Computed values

According to r²SCAN+rVV10 with HSE06 band edges, 1L-PtS₂/1L-HfSeS (remark: this method failed a lab check: barrier for holes) has a ΔE_v (bottom layer relative to the top layer) of 0.756 eV.

At the r²SCAN+rVV10 with HSE06 band edges level, 1L-BiOCl/1L-SbI₃ (remark: this method failed a lab check: barrier for holes) shows a ΔE_v (bottom layer relative to the top layer) of 1.73 eV.